First-principles data

| Crystal | Case | Theory | Remark | Result |
|---|---|---|---|---|
| the asymmetric 83° grain boundary (1 0 -1)/(-3 3 -2) in C11b WSi2 | - | PBEsol+SOC + Landauer transport | the same calculation in r2SCAN missed its lab check on pure metals' clean boundaries; sensitive to the cell, as the crystal has few channels | specific resistance 29.8 fΩ m²; mean electron reflection probability (incident from the (1 0 -1) grain) 81.9 %; mean electron reflection probability (incident from the (-3 3 -2) grain) 80.5 %; Landauer conductance per area 0.02729 ×10¹⁵ S/m² |
| Al-on-Ni substitutional defect at a CsCl-type NiAl asymmetric grain boundary (Σ27, 35.4°, (1 -4 1)/(-11 -4 5)) | most stable configuration found, antisite areal density 1.92 nm⁻² | PBEsol + Landauer transport | the same calculation in r2SCAN missed its lab check on pure metals' clean boundaries | specific resistance 0.651 fΩ m²; mean electron reflection probability (incident from the (1 -4 1) grain) 39.1 %; mean electron reflection probability (incident from the (-11 -4 5) grain) 40.6 %; Landauer conductance per area 0.6128 ×10¹⁵ S/m² |
| fcc Ir(111)/N/fcc Ir(111) junction with 3.5 N atoms per nm² | bottom-up layer sequence, 0° between close-packed rows, leads aligned with one another | PBEsol + Landauer transport | the same calculation in r2SCAN missed its lab check on sharp joins of pure metals; an idealized interface | specific resistance 0.256 fΩ m²; mean electron reflection probability 32.7 %; Landauer conductance per area 1.276 ×10¹⁵ S/m² |
| the Σ43 (761)[-111] symmetric tilt grain boundary in bcc W | - | PBEsol + Landauer transport | the same calculation in r2SCAN missed its lab check | specific resistance 0.949 fΩ m²; mean electron reflection probability 46.0 %; Landauer conductance per area 0.4843 ×10¹⁵ S/m² |
| bcc Mo(110) / AlNi-terminated Cmmm Ni5Al3(001) junction | bottom-up layer order, 14:4 surface-cell ratio, up to 2.4% applied strain, close-packed rows parallel | PBEsol + Landauer transport | the same calculation in r2SCAN missed its lab check on sharp joins of pure metals; an idealized interface | specific resistance 2.06 fΩ m²; mean electron reflection probability (incident from the lower Mo) 74.5 %; mean electron reflection probability (incident from the upper Ni5Al3) 52.0 %; Landauer conductance per area 0.3074 ×10¹⁵ S/m² |
| Si-terminated fluorite CoSi2(111) / C11b WSi2(110) junction | bottom-up layer order, 4:3 surface-cell ratio, up to 2.3% applied strain, close-packed rows parallel | PBEsol+SOC + Landauer transport | the same calculation in r2SCAN missed its lab check on sharp joins of pure metals; an idealized interface; sensitive to the cell, as the crystal has few channels | specific resistance 11.8 fΩ m²; mean electron reflection probability (incident from the lower CoSi2) 92.4 %; mean electron reflection probability (incident from the upper WSi2) 54.1 %; Landauer conductance per area 0.06211 ×10¹⁵ S/m² |
| Σ83 (735)[11-2] symmetric tilt grain boundary in fcc Cu | - | LAK + Landauer transport | the same calculation in r2SCAN missed its lab check | specific resistance 0.202 fΩ m²; mean electron reflection probability 18.7 %; Landauer conductance per area 0.9224 ×10¹⁵ S/m² |
| the Σ19 (331)[1-10] symmetric tilt grain boundary in L12 Al3Sc | - | PBEsol + Landauer transport | the same calculation in r2SCAN missed its lab check on pure metals' clean boundaries | specific resistance 1.65 fΩ m²; mean electron reflection probability 48.2 %; Landauer conductance per area 0.2929 ×10¹⁵ S/m² |